Computed values

Calculations on orthorhombic BaSrAuN (Cmcm) with r2SCAN+rVV10 yield a mass density of 7.26 g/cm3, a formation energy ΔEcp relative to the most competing phases of -15 meV atom⁻¹ and an atomisation energy per atom of 3.96 eV/atom.